Formula & Symmetry & System & Theory & Remark & Result \\
\hline
Zn$_2$Hg$_3$S$_5$ & I$\bar{4}$m2, No. 119 & on the lattice of Cd3Zn2S5 & DFT-PBEsol & - & calculated smallest direct gap 0.254 eV \\
SiSn & P3m1, No. 156 & - & B3LYP & doubtful: the k-mesh, or the interpolation on it, may be too coarse & calculated smallest direct gap 1.431 eV \\
Ag3PO4 & P-43n & +1.5% biaxial strain in the (001) plane & DFT-HSE06 & - & calculated smallest direct gap 1.893 eV; median energy of the optical transitions 10.54 eV; energy relative to the unstrained cell 1.468 meV/atom; mean in-plane stress, positive in tension 1.306 GPa \\
SiGe & P6$_3$mc, No. 186 & - & r²SCANh & - & calculated smallest direct gap 1.399 eV \\